Simulation summary

We ran harmonic transition-state theory on rev-vdW-DF2 on the reaction Ru(tmm)(CO)3* → Ru(tmm)(CO)2* + CO* on Ru(0001) (tmm: trimethylenemethane) (remark: this method missed its lab check on barriers; the saddle is mainly another motion than the bond's breaking) and found that its log10 of the forward rate constant in s⁻¹ (200 °C) is 9.1, its log10 of the forward rate constant in s⁻¹ (300 °C) is 9.7, its log10 of the forward rate constant in s⁻¹ (400 °C) is 10.1, its log10 of the backward rate constant in s⁻¹ (300 °C, per site at unit coverages) is 2.3 and its log10 of the reaction probability per collision from the gas (300 °C) is 0.0.